{"formula": "Pb2HgF6", "sg": "P21/c", "xc": "DFT-PBEsol", "volume [A^3/atom]": 16.4}
{"formula": "Cu2SiTe3", "sg": "Cc", "xc": "DFT-r2SCAN", "volume [A^3/atom]": 26.0}
{"formula": "Li3Fe3Sb2O12", "sg": "P1", "xc": "DFT-r2SCAN", "calculated density [g/cm3]": 5.01, "formation energy with respect to competing phases [meV per atom]": 48, "cohesive energy E_c [eV atom⁻¹]": 4.59}
{"formula": "Na2Mn3Cl8", "sg": "R-3m", "xc": "DFT-PBE", "maximum on-site magnetic moment [μB]": 4.38, "magnetisation μ_0M [T]": 0.00, "ferromagnetic stabilization energy relative to the lowest competing magnetic order [meV per magnetic atom]": -10}
{"formula": "SrLuAgTe3", "sg": "Cmcm", "xc": "DFT-r2SCAN", "net magnetization [μB per atom]": 0.00}
{"formula": "MgMnCl4", "sg": "P2/c", "case": "double counting: following, kelvin: 600", "xc": "PBEsol+DMFT at 600 K", "mean persistent Mn moment (DMFT) [μB]": 4.9}
{"formula": "KMn4AsTe3", "sg": "Cmcm", "xc": "r2SCAN+rVV10", "maximum on-site magnetic moment [μB]": 4.02, "magnetisation μ_0M [T]": 0.00, "ferromagnetic stabilization energy relative to the lowest competing magnetic order [meV per magnetic atom]": -390}
{"formula": "LaH3", "sg": "Fm-3m", "xc": "DFT-r2SCAN", "ΔE_f [eV atom⁻¹]": -0.68}
{"formula": "Y4BiO4I", "sg": "P4/mmm", "xc": "r2SCAN+rVV10", "ΔE_f [eV atom⁻¹]": -3.06}
{"formula": "SmZnSb2", "sg": "P4/nmm", "xc": "PBEsol with Hubbard-I f levels", "computed electronic gap E_g in the Hubbard-I treatment, where it is closed or a 4f state defines it [eV]": 0.0}
{"formula": "BaMnFe3O7", "sg": "P3", "xc": "r2SCAN+U", "calculated density [g/cm3]": 4.91, "formation energy with respect to competing phases [meV per atom]": 22}
{"formula": "TiNb2S6", "sg": "Cm", "xc": "optB86b-vdW", "remark": "the magnetic order is undecided", "net magnetization [μB per atom]": 0.17}